Calculated properties

Li6O(PO4)Br (No. 216) by at 532 nm, r²SCAN carried to HSE06's gap by Miller's rule => maximum SHG coefficient d for all-parallel polarizations at 532 nm 0.16 pm/V, powder d_eff (λ = 532 nm) 0.12 pm/V, phase-matched second-harmonic figure of merit d_eff²/n³ at a fundamental wavelength of 532 nm 0.00 pm²/V², highest phase-matchable effective SHG coefficient at 532 nm 0.00 pm/V